First-principles data

PbCdS2 in Cm by PBEsol -> hole effective mass mh* harmonically averaged over directions 0.978 mₑ
rocksalt KF, ε_[001] = -2%, uniaxial by revPBE+D3(BJ) (remark: doubtful) -> hole effective mass mh* harmonically averaged over directions 2.801 mₑ